Computed values

formula & symmetry & case & method & remark & result & expt. \\
\hline
TaMo2CrN4 & P3m1, #156 & neutral Cr-site vacancy, simulation box of 32 atoms & AM05 & doubtful: the cells may be in different spin or electronic states, so their differences needn't come from the stated change & density of states within about 0.4 eV of the Fermi level 0.323 states/eV per atom; spin polarisation near the Fermi level 11.51 %; net spin moment of the cell 2.357 μB; largest spin moment on one atom 0.730 μB & - \\
In7N2P5 & Cm, #8 & - & GGA-PBEsol & doubtful: it includes the strain energy of another functional's geometry & formation energy 0.0 eV per atom & - \\
NaGeNO & Pca21 & - & MACE-MPA-0+D3(BJ) (machine-learned potential) & - & lowest optical phonon at the zone centre (negative if imaginary) 112.7 cm⁻¹ & - \\
CeZrO2S2 & R3m & - & HSE06 hybrid DFT & - & computed smallest direct gap 2.331 eV & - \\
HfTa3C4 & Pm-3m, #221 & substitutional O impurity at the C site (next to 2 Hf and 4 Ta), 1 out of 16 & GGA-PBE & doubtful & substitution energy -2.7 eV & - \\
NbP & P-6m2 & (11-20) surface, 6.6 Å film & r2SCAN meta-GGA & - & density of states within about 0.2 eV of the Fermi level 0.592 states/eV per atom & - \\
PtSeTe & P3m1, #156 & - & optB88-vdW & - & density of states within about 0.4 eV of the Fermi level 0.325 states/eV per atom & - \\
NaLaBiI & P4/mmm, #123 & neutral I-site vacancy, pure-element reservoirs, 32-atom supercell & GGA-PBE & doubtful & formation energy 3.2 eV & - \\
AlN & F-43m & - & PBE+D3(BJ) & - & computed widest gap near the Fermi level 3.341 eV; computed gap between filled and empty levels 3.341 eV & band gap 5.34 eV (zincblende) \\
In3PAsSb (11-20) & P3m1, #156 & thickness t = 6.5 Å & GGA-PBE & - & ionization energy 4.9 eV & - \\
TiNbCN & R3m & (11-20) surface, 6.2 Å film & GGA-PBE & - & density of states within about 0.2 eV of the Fermi level 0.450 states/eV per atom & - \\
Sn2GeSeTe2 & P3m1, #156 & neutral Sn antisite on the Te site (next to 6 Sn), simulation box of 24 atoms & GGA-PBEsol & - & mean outward shift of the defect site's first shell of neighbours -0.111 Å; largest shift of a host atom 0.134 Å & - \\